DFT results

[HISS] U2SbN2 (I4/mmm), (101) surface, film 3.6 angstroms in thickness: computed energy band gap = 0.00 eV